Calculated properties

P solute at the Σ9(114)[1-10] STGB in fcc Ir, optimal segregation site, A = 1.25 nm² per solute atom by r2SCAN => minimum P-Ir distance from the solute 2.31 Å, Bader partial charge of the P impurity atom 0.31 e, V_Voronoi of the P solute 13.9 Å^3
P_Al at the Σ5 (310)[001] STGB of CsCl-type IrAl, optimal segregation site, A = 0.85 nm² per solute atom by r2SCAN => minimum P-Ir distance from the solute 2.37 Å, minimum P-Al distance from the solute 2.40 Å, Bader partial charge of the P impurity atom -0.35 e, V_Voronoi of the P solute 14.5 Å^3
P segregant at the Ti-terminated Ir(111)/TiN(111) coincidence interface, most favorable segregation site, 1 solute per 1.02 nm², supercell with 16:13 surface cells, rotation angle 13.9°, in-plane strains in TiN of 0.8% and 0.8% by r2SCAN (remark: an idealized interface, with no sites tried inside the TiN) => minimum P-Ir distance from the solute 2.35 Å, minimum P-Ti distance from the solute 2.42 Å, Bader partial charge of the P impurity atom -0.11 e, V_Voronoi of the P solute 13.3 Å^3